Simulation summary

Compound & Space group & Case & Method & Remark & Result \\
\hline
Sc2GeSi & Amm2 & +0.5% biaxial strain in the (001) plane & MACE-MPA-0 (machine-learned potential) & - & V/N 18.8 A^3/atom \\
Sc2InN3 & Immm & - & MACE-MPA-0 (machine-learned potential) & without LO-TO splitting & highest Γ-point phonon frequency 530 1/cm \\